Bi segregated at the Σ7 (321)[1̄11] symmetric tilt grain boundary in fcc Au, replacing Au at the most open boundary site, coverage of one solute atom per 0.95 nm² by r2SCAN (remark: this method missed its lab check) → ΔE_seg (bulk Au substitutional reference, negative = exothermic segregation) -0.59 eV